compound	space group	method	result
ZrTi2Co3	P4/mmm, #123	r2SCAN	elastic constant (C11) 237 GPa; elastic constant (C12) 104 GPa; elastic constant (C13) 97.2 GPa; elastic constant (C33) 265 GPa; elastic constant (C44) 75.1 GPa; elastic constant (C66) 79.4 GPa
Sr3Ni2Cu2As4	P-3m1, #164	r2SCAN	permittivity at 633 nm (ε1) 4.0; permittivity at 633 nm (ε2) 5.9